Q: What does PBE+D4 give for Li₂MgAg₃ (P3̄m1)?
A: The density of states N(E) averaged over approximately E_F ± 0.4 eV is 0.306 states/eV per atom and the enthalpy of mixing ΔH_mix from the Pm3̄m end members MgAg and LiAg is 0.674 meV atom⁻¹.

Q: What does DFT (PBE) give for Cr (Im-3m)?
A: The density of states N(E) averaged over approximately E_F ± 0.4 eV is 0.764 states/eV per atom.

Task: estimate the DFT (PBEsol) result for CaIn₂ (P6₃/mmc).
Answer: density of states N(E) averaged over approximately E_F ± 0.4 eV 0.183 states/eV per atom

Task: estimate the DFT (PBEsol) result for PtBiSe (P213).
Answer: density of states N(E) averaged over approximately E_F ± 0.4 eV 0.432 states/eV per atom, VRH shear modulus G 36.05 GPa, polycrystalline Young's modulus (Hill) 97.30 GPa, elastic constant C11 165.8 GPa, elastic constant C12 78.91 GPa and elastic constant C44 31.81 GPa